DFT results

RPBE on rescaled r2SCAN geometries run on Ni3Al (Pm-3m), F trapped at a vacancy of Ni, F next to 1 Al and 2 Ni (remark: not checked against measurements; run without spin, though r2SCAN would give the crystal moments) finished: binding energy of interstitial F to the vacancy (positive if they attract, without zero-point energy) = 2.33 eV, binding energy of interstitial F to the vacancy (positive if they attract, with zero-point energy from r2SCAN) = 2.37 eV
PBEsol on rescaled r2SCAN geometries run on TaN (P-62m), F trapped at a vacancy of Ta, the lowest of the inequivalent Ta sites, F next to 3 Ta and 6 N (remark: not checked against measurements) finished: binding energy of interstitial F to the vacancy (positive if they attract, without zero-point energy) = 1.89 eV, binding energy of interstitial F to the vacancy (positive if they attract, with zero-point energy from r2SCAN) = 1.90 eV